Within HSEsol, a free-standing 2D crystal of SnPt2Se3S3 (remark: doubtful) is found to have an ionization energy of 6.09 eV.

A free-standing 2D crystal of indium(II) sulfide was studied in PBE, where its ionization energy equals 5.76 eV.